Calculated properties

Crystal & Case & Theory & Remark & Specific surface energy (mean of both faces) [J/m²] & Energy with respect to the bulk monoclinic (P21/c) phase [meV per cation] & Unsigned vacuum potential jump ΔV$_{vac}$ between opposite faces [eV] \\
\hline
a free-standing (001) film of 6 cation layers cut from antipolar orthorhombic (Pbca) Hf0.5Zr0.5O2 & indexed on a 10.0 × 5.2 × 5.1 Å cell, Hf and Zr in alternate planes, bare & r²SCAN on r²SCAN+rVV10 geometries & not checked against measurements; it may have no barrier to the lower form; only metastable & 1.88 & 554.5 & 0.00 \\